vdW-DF-cx gives ScInS2 in P6_3/mmc a theoretical smallest direct gap of 1.286 eV.
DD-r2SCANH predicts that RbK4CuO2S in P4/mmm has a theoretical smallest direct gap of 4.330 eV.